Calculated properties

amorphous ternary oxide containing gallium and zinc in a mole ratio of 5 to 1, O atom (bonded to 3 Ga; 2.66 Å from the defect) at an O vacancy holding one H (charge +1; as H on metal; the missing O was bonded to 2 Ga and 1 Zn; nearest metals Ga at 1.8 Å, Ga at 2.2 Å, Zn at 2.4 Å, Ga at 2.9 Å and Ga at 3.1 Å); HSE06 on r2SCAN geometries (remark: such values missed their lab check; a learned potential made the glass); C_Q (e²qQ/h) of ¹⁷O 5.73 MHz
amorphous ternary oxide containing indium and gallium in a mole ratio of 1 to 1, O atom (bonded to 3 In and 1 Ga; 3.72 Å from the defect) at an O vacancy holding one H (charge -1; as H on metal; the missing O was bonded to 2 In and 2 Ga; nearest metals Ga at 2.3 Å, In at 2.3 Å, Ga at 2.5 Å, In at 2.7 Å and Ga at 2.8 Å); LAK on r2SCAN geometries (remark: such values missed their lab check; a learned potential made the glass; it may ionize in a larger cell; metals trap two of the electrons, and in HSE06 such forms are almost never as stable as charge +1); C_Q (e²qQ/h) of ¹⁷O 2.38 MHz